Simulation summary

monoclinic Mo$_{8}$O$_{23}$ (space group P2/c); rev-vdW-DF2 (remark: not checked against measurements; its phonons are doubtful); Gibbs free energy of formation at 200 °C from solid Mo and O$_{2}$ gas at 1 bar (harmonic approximation): -1.734 eV per atom; Gibbs free energy of formation at 300 °C from solid Mo and O$_{2}$ gas at 1 bar (harmonic approximation): -1.669 eV per atom; Gibbs free energy of formation at 400 °C from solid Mo and O$_{2}$ gas at 1 bar (harmonic approximation): -1.604 eV per atom
low-density a-InGaZnO$_{4}$ (ρ = 5.24 g/cm³), In atom (bonded to 5 O; 2.72 Å from the defect) at an O vacancy holding one H (charge -1; as H on metal; the missing O was bonded to 1 In, 1 Ga and 1 Zn; nearest metals In at 1.5 Å, Ga at 1.7 Å, Zn at 1.9 Å, Zn at 3.4 Å and Zn at 3.4 Å); HSE06 on r²SCAN geometries (remark: such values missed their lab check, which had only other elements; a learned potential made the glass; metals trap two of the electrons, and in HSE06 such forms are almost never as stable as charge +1); ¹¹⁵In NQCC (C_Q): -237 MHz
one H substituting for O in amorphous In-Ga-Zn oxide (In:Ga:Zn = 1:1:2), per-site values, averaged; DD-PBE0 (remark: a learned potential made the glass; not checked against measurements; some of its traps are shallow in r2SCAN, and may ionise in a larger cell); (-/+) CTL below the CBM: -0.15 eV; E$_{C}$ − ε(+1/-1) after any downhill hop in each charge state: -0.30 eV
rutile MgF2 (space group P42/mnm), interstitial As, with the pure elements as reservoirs; HSE06 hybrid DFT (remark: a lower state may be missing; not checked against measurements); defect formation energy of the -1 charge state for E$_{F}$ at the valence band edge: 14.68 eV; defect formation energy of the -2 charge state for E$_{F}$ at the valence band edge: 22.61 eV; defect formation energy of the -3 charge state for E$_{F}$ at the valence band edge: 31.06 eV
(0001) surface of β-Si$_{3}$N$_{4}$ with 6.0 OH and 6.0 NH groups per square nanometre, H2O adsorbed on a full inhibitor layer of (dimethylamino)trimethylsilane (bound by SiMe3(NMe2) + H* → SiC3H9* + C2H7N; 2.0 per nm²), 1.50 nm² supercell; rev-vdW-DF2//r²SCAN+rVV10 (remark: r2SCAN+rVV10 missed its lab check on layers' densities and losses; the slab has a lower form); E$_{ads}$ of the molecule (negative = bound): -0.32 eV
zinc-blende SiGe (space group F-43m), vacancy of Si next to interstitial H, an ordered alloy, charge +1, C3v symmetry, local vibrational mode: the highest of 2, mainly a stretch of Ge-H; r2SCAN meta-GGA (remark: a nearby empty level may soften the modes too much; the cell may be too small); harm. freq.: 1987 cm^-1; ω$_{harm}$ (64-site cell, 1 k-point): 2027 cm^-1; harmonic frequency with the defect's H replaced by D: 1414 cm^-1
gas-phase electron-impact dissociative ionization e + FeBr(CO) → Fe(CO)⁺ + Br + 2e; CCSD(T)//ωB97X-D3(BJ) (remark: not checked against measurements); thermodynamic threshold energy at 0 K: 11.06 eV
wurtzite AlN with an In cation site fraction of 8.33% and every dopant column along c fully occupied, Al$_{44}$In$_{4}$N$_{48}$ supercell, zero stress; HSE06 hybrid DFT (remark: the same calculation in r2SCAN+rVV10 missed its lab check); high-frequency relative permittivity ε$_{∞}$ perpendicular to c: 4.30; high-frequency dielectric constant parallel to the c axis: 4.48
SiHCl$_{3}$ adsorbed on dehydrated a-SiO$_{2}$ with strained, exposed Si sites and a free OH density of 1.4 nm⁻², molecular adsorption, coverage 0.69 nm⁻²; ωB97M-V//r²SCAN+rVV10 (remark: the same calculation in r2SCAN+rVV10 missed its lab check; one small patch, and a learned potential made the glass; the surface is metastable, as it has a lower form; at best metastable, as a reacted form is lower in r2SCAN+rVV10); adsorbate binding energy E$_{b}$ (more negative = stronger binding): -0.64 eV
amorphous In-Ga-Zn-O (In:Ga:Zn = 4:1:1), O atom (neighbours Ga at 1.88 Å (which has 4 O), In at 2.10 Å (5 O), In at 2.11 Å (4 O); 2.62 Å from the defect) at an O vacancy (charge 0; the missing O was bonded to 4 In; nearest metals In at 1.7 Å, In at 1.9 Å, In at 2.4 Å, In at 2.7 Å and In at 3.5 Å), broadening of 1 eV, energy axis shifted so the ZnO peak matches experiment; r²SCAN with a full core hole (remark: not checked against measurements; a learned potential made the glass); O K-edge XANES peak height (absolute cross section, peak 1 of 2): 1.03 Mb; maximum cross-section σ$_{max}$ of O K-edge absorption peak 2 of 2: 0.38 Mb
wz-GaN with a cation-site Sc concentration of 29.2%, zero stress, single Ga$_{34}$Sc$_{14}$N$_{48}$ SQS, monodomain state; DFT-LDA (remark: not checked against measurements); elastic stiffness coefficient c11 (Voigt notation): 296 GPa; elastic stiffness coefficient c12 (Voigt notation): 147 GPa; elastic stiffness coefficient c13 (Voigt notation): 128 GPa; elastic stiffness coefficient c33 (Voigt notation): 256 GPa; elastic stiffness coefficient c44 (Voigt notation): 77 GPa
S-site vacancy in a freestanding two-dimensional GaS monolayer; rev-vdW-DF2 (remark: not checked against measurements); neutral formation energy referenced to α-S: 2.63 eV; ΔE$_{f}$, neutral charge state, Ga-rich conditions: 1.35 eV; ΔE$_{f}$, neutral charge state, S-rich conditions: 2.63 eV
CoSi$_{2}$(001)/Pca2_1-ZrO$_{2}$(001)/CoSi$_{2}$(001) junction in short circuit with Co termination of both electrodes, 8-cation-layer film, CaF2-type CoSi$_{2}$ electrodes strained to the film's lattice, monodomain, sharp interfaces, polarization referenced to the cubic fluorite phase; r²SCAN+rVV10 (remark: not checked against measurements); electric field in the film perpendicular to the interfaces (positive in the polarisation direction): 6.4 MV/cm
Si, Fe at a substitutional site, lowest-energy configuration for each charge state; HSE06 hybrid DFT; isotropic elastic dipole in charge state -1 with the Fermi level at the VBM (positive for lattice expansion): 2.0 eV
OH-terminated α-Al$_{2}$O$_{3}$(0001) with 15.3 bridging OH nm⁻², band of the O-H stretch of hydrogen-bonded OH bonded to two Al (mixed with the O-H stretch of weakly hydrogen-bonded OH bonded to two Al; the highest in wavenumber of 3 such; one mode per cell) at the reacting site after the step O-H* + SiMe3Cl → O-SiMe3* + HCl, cell area 1.4 nm²; r²SCAN+rVV10 (remark: such values missed their lab check in r2SCAN+rVV10; the product may have lower forms; rough for a hydrogen-bonded group); ν$_{anh}$ (Morse estimate): 3646 cm^-1
gas-phase reaction H2O + cyclo[OSiH2OSiH2] → HOSiH2OSiH2OH, second reactant: a molecular model of a siloxane ring of two Si; surface modeled: silica; PBE0-D3(BJ)//ωB97X-D3(BJ) (remark: not checked against measurements); enthalpy of reaction at 298 K: -121.8 kJ/mol
aqueous half-reaction [Mn(OH)4(H2O)2]⁻ + H⁺ + e⁻ ⇌ [Mn(OH)3(H2O)]⁻ + 2 H2O; r²SCAN-D4/SMD//B3LYP-D4 with no outer waters (remark: the same calculation in ωB97M-V/SMD missed its lab check; the method's mean absolute error on like measurements is 0.26 V; a structure keeps a stray imaginary mode); standard electrode potential relative to the standard hydrogen electrode (SHE): -0.17 V
amorphous In-Ga-Zn oxide (In:Ga:Zn = 5:1:3), O atom (bonded to 3 In and 1 Zn at 2.17 to 2.38 Å), defect-free, quenched sample 1; LAK on r²SCAN geometries (remark: such values missed their lab check; a learned potential made the glass); ¹⁷O quadrupole coupling C_Q (eQV_zz/h): -2.34 MHz
gaseous AcOtBu, name: tert-butyl acetate; B2GP-PLYP-D3(BJ)//ωB97X-D3(BJ); IP_vert: 10.03 eV; adiabatic ionisation energy: 9.59 eV
near-interface interstitial H atom in the pseudomorphic Al$_{0.25}$Ga$_{0.75}$N-on-GaN(0001) stack, 0.1 Å into the Al0.25Ga0.75N from interface 2, the N face, (000-1), of GaN against Al0.25Ga0.75N, bonded to 1 Ga + 1 N at charge +1, bonded to 1 Al + 2 Ga at charge -1; HSE06 hybrid DFT (remark: one site in one model; its depth differs with its charge; this method missed its lab check; includes rebonding); ΔQ between the relaxed geometries of charge states +1 and -1: 7.5 amu^½ Å
loss of one H atom from adsorbed CH$_{3}$NCH$_{2}$ to the Mo(111) surface, leaving CH$_{3}$NCH* and H*; harmonic transition-state theory on RPBE//rev-vdW-DF2; log10 k$_{fwd}$ (s⁻¹) at 200 °C: 9.3; log10 k$_{fwd}$ (s⁻¹) at 300 °C: 10.1; log10 k$_{fwd}$ (s⁻¹) at 400 °C: 10.6; log10 of the reverse rate constant in s⁻¹ at 300 °C, per site at unit coverages: 8.3; log10 of the fraction of gas-phase collisions with the surface that lead to reaction at 300 °C: 0.0
(10-10) surface of fluorinated wurtzite-type ZnO, 11.9 F atoms/nm², top Zn atom (originally bonded to 4 F and 1 O) carrying 1 tfac (the surface has 1 F fewer; tfac = trifluoroacetylacetonate), 1.34 nm² surface cell; r²SCAN+rVV10 (remark: the surface is metastable, as it has a lower form); atomic charge of Zn from Bader analysis: 1.42 e; sum of the Bader charges of the ligands: -0.64 e; outward displacement of the Zn atom: -0.29 Å; shortest Zn-surface bond distance, d$_{min}$: 1.92 Å; number of unbroken bonds between the Zn atom and the surface: 3
an isolated pair of neutral Cu and Ag atoms, lowest electronic state found, relative to the separate atoms; scalar-relativistic Hartree-Fock (remark: not checked against measurements); pair interaction energy at an interatomic distance of 1.3 Å: 39.82 eV; pair interaction energy at an interatomic distance of 1.4 Å: 25.73 eV; pair interaction energy at an interatomic distance of 1.5 Å: 16.47 eV; pair interaction energy at an interatomic distance of 1.6 Å: 10.42 eV; pair interaction energy at an interatomic distance of 1.8 Å: 3.966 eV; pair interaction energy at an interatomic distance of 2 Å: 1.261 eV
hydroxylated monoclinic HfO2(-111), with 2.3 terminal OH and 2.3 bridging OH per nm², band of the bend of OH bonded to Hf (3 modes per cell) at the reacting site before the step O-H* + HfI4 → O-HfI3* + HI, 1.3 nm² cell; r²SCAN+rVV10 (remark: such values missed their lab check in r2SCAN+rVV10); intensity-weighted band center in the harmonic approximation: 693 cm^-1; harmonic frequency with H replaced by D: 501 cm^-1
excess Ag atom in non-crystalline As$_{2}$Se$_{3}$, total charge +1, sample mean over the set of cells; r2SCAN meta-GGA (remark: this method missed its lab check; a learned potential made the glass; the guest binds to a flaw of the glass in some cells); diffusion barrier for 10 Å of travel starting at the global-minimum site: 0.60 eV
rhombohedral perovskite LaAlO$_{3}$, vacancy–vacancy defect pair (v$_{\mathrm{Al}}$–v$_{\mathrm{O}}$), defect charge of -1; r2SCAN meta-GGA (remark: such values missed their lab check, which had only other elements); initial-state La 3d core-level binding-energy shift relative to the perfect crystal (single atom 2.8 Å from the defect center, lower value of the 2 inequivalent sites at that distance): -0.19 eV; La 3d BE shift vs. defect-free bulk in the initial-state approximation (single atom 2.8 Å from the defect centre, higher-valued of 2 environments at this distance): -0.06 eV; initial-state La 3d core-level binding-energy shift relative to the perfect crystal (single atom 2.9 Å from the defect center, lower value of the 2 inequivalent sites at that distance): -0.33 eV; La 3d BE shift vs. defect-free bulk in the initial-state approximation (single atom 2.9 Å from the defect centre, higher-valued of 2 environments at this distance): -0.23 eV; ΔE$_{B}$(Al 2p) w.r.t. perfect bulk (initial-state approx., 1 atom, 3.0 Å from defect center): 0.15 eV; initial-state La 3d core-level binding-energy shift relative to the perfect crystal, averaged over 2 atoms 3.7 Å from the defect center: -0.10 eV
reaction Rh(acac)(cod)* → Rh(cod)* + acac* on Rh(111) precovered with 10.2 H per nm², 1.57 nm² cell, acac: acetylacetonate, cod: 1,5-cyclooctadiene; rev-vdW-DF2 (remark: DFT didn't follow the whole path); rhodium-oxygen distance in the activated complex (bond being broken): 2.32 Å; magnitude of the imaginary vibrational wavenumber at the saddle point, slab kept rigid: 58 cm^-1; net Bader charge of the adsorbate at the transition state: -0.27 e; ZPE difference between transition state and initial state: -0.05 eV
amorphous In-Ga-Zn oxide (In:Ga:Zn = 2:1:1), O atom (bonded to 2 Ga and 1 Zn; 2.96 Å from the defect) at an O vacancy holding two H (charge +2; as one H on metal and a hydroxyl; the missing O was bonded to 2 Ga and 1 Zn; nearest metals Ga at 1.8 Å, Ga at 1.9 Å, Zn at 2.1 Å, Ga at 2.5 Å and Ga at 3.7 Å); r2SCAN meta-GGA (remark: such values missed their lab check; a learned potential made the glass); ¹⁷O quadrupole coupling C_Q (eQV_zz/h): 4.82 MHz; EFG asymmetry parameter η: 0.86
bromine replacing one aluminum atom in the outermost layer of the (110) surface of CoAl terminated by aluminum and cobalt, structural relaxation displaces bromine from the site; BEEF-vdW on rescaled rev-vdW-DF2 geometries (remark: the same calculation in rev-vdW-DF2 missed its lab check on pure metals); E$_{sub}$ (Br from HBr(g) − ½H$_{2}$(g), Al to Al(s)): 1.06 eV; E$_{seg}$ (vs. equivalent site 4.1 Å deep, negative when this site is preferred): -4.69 eV
the gas-phase dissociative electron attachment e⁻ + IrI(CO)3 → Ir(CO)3⁻ + I; PBE0-D3(BJ)//ωB97X-D3(BJ) (remark: not checked against measurements); thermodynamic threshold energy at 0 K: 0.41 eV
cubic ScN (space group Fm-3m), slip by 1/2[110] on the (001) plane, interlayer distance across the slip plane: 2.25 Å; PBEsol on r²SCAN geometries (remark: not checked against measurements); unstable SFE with out-of-plane relaxation only: 2492 mJ/m²
the reaction BHOCH(CH2N(CH3)2)(CH3)* → dmap* + BH* on Cu(111), dmap: 1-dimethylamino-2-propoxide; optB88-vdW//rev-vdW-DF2 (remark: the same calculation in rev-vdW-DF2 missed its lab check); activation energy (E$_{a}$) relative to the adsorbed reactant state: 1.50 eV